Calculated properties

(2×2) reconstruction of clean GaAs(111)B, neutral B atom on Ga's site, A = 1.66 nm² per surface cell by rev-vdW-DF2//r2SCAN+rVV10 (remark: r2SCAN+rVV10 missed its lab check) → segregation energy, 6th atomic layer → 2nd atomic layer (negative = favourable) -0.45 eV, fourth-layer segregation energy, referenced to the sixth layer, negative if favourable 0.10 eV